Cu1 Ir2 Sn1 in Fm-3m, cubic by MS0 → E_f 0.0 eV atom⁻¹
Al2 Ga1 In1 P4 in I-4, tetragonal by HSE → E_f -0.6 eV atom⁻¹
Fe1 Ru1 Ta1 Zn1 in F-43m, cubic by SevenNet-l3i5 (machine-learned potential) → E_f -0.3 eV atom⁻¹
As1 Sc1 Te1 Y1 in R3m, rhombohedral by AM05 → E_f -1.4 eV atom⁻¹
As2 Na2 Th1 in P-3m1, trigonal by PBEsol+SOC → E_f -0.8 eV atom⁻¹
ZrAl2Ga in I4/mmm by r²SCAN → E_f -0.5 eV atom⁻¹
Li2 Mg1 S4 Sn1 in P2/m, monoclinic by PET-OMat-S (machine-learned potential) → E_f -1.0 eV atom⁻¹
Ag1 Ga1 P2 S1 Se5 in P1, triclinic by HSE06+D3(BJ) → E_f -0.3 eV atom⁻¹
Bi1 Co1 Se1 in Pmn2₁, orthorhombic by GGA-PBEsol → E_f -0.2 eV atom⁻¹
Mg2 Si1 Te4 in I-42m, tetragonal by GAM → E_f -0.3 eV atom⁻¹
Ag2 Ni1 Sn2 in P-6m2, hexagonal by RPA@r2SCAN → E_f -0.1 eV atom⁻¹
Ag1 Cl6 Cu1 In1 Tl1 in R3, rhombohedral by GGA-PBEsol → E_f -0.8 eV atom⁻¹
Ag4 Au4 Ge1 in I4/mmm, tetragonal by r²SCAN → E_f 0.0 eV atom⁻¹
HfS (hafnium monosulfide) in P6₃mc, hexagonal by r2SCAN+rVV10 → E_f -1.2 eV atom⁻¹
Nb1 Sn1 Ti2 in P4/mmm, tetragonal by PET-OMat-S (machine-learned potential) → E_f -0.3 eV atom⁻¹
Ni6BSn2 in Fm-3m by AM05 → E_f -0.3 eV atom⁻¹